Calculated properties

Hf3Te2 (space group I4/mmm) by Eliashberg theory (on r²SCAN's linear response, with PBEsol's spin-orbit correction) => thermodynamic critical field μ₀H_c(T = 0 K) 0 mT